First-principles data

Q: What does GGA-PBEsol give for the solute Pt on the (111) surface of Cu (space group Fm-3m, No. 225) (unreconstructed, with the B step (close-packed, with a triangular microfacet), on the vicinal (332) surface with terraces 11.7 Å wide, one Pt per 7.6 Å of step, with Pt as an adatom on the terrace, in an hcp hollow)?
A: The vertical distance above the unrelaxed terrace plane is 1.82 Å and the nearest Pt–Cu separation is 2.40 Å.